First-principles data

Al$_{2}$PAs in P$\bar{4}$m2, tetragonal / GFN1-xTB (tight binding) / mean atomic volume 21.5 Å³ per atom
Ta$_{2}$Nb$_{2}$VN$_{5}$ in P3m1, trigonal / r²SCAN / mean atomic volume 10.4 Å³ per atom